Simulation summary

PBEsol+D3(BJ) run on Ga4SbAs2P in P-42m (remark: doubtful: the gap is so narrow that the bands may be inverted) finished: hole effective mass (harmonic mean over directions) = 0.068 m0
r2SCAN+D3(BJ) run on NaLiCO3 in C2/m (remark: doubtful) finished: hole effective mass (harmonic mean over directions) = 2.451 m0
r2SCAN meta-GGA run on monoclinic S3Se5Sn8 in Cm finished: hole effective mass (harmonic mean over directions) = 0.257 m0
DFT (PBE) run on BaCeO2F2 in R3m (remark: doubtful) finished: hole effective mass (harmonic mean over directions) = 8.107 m0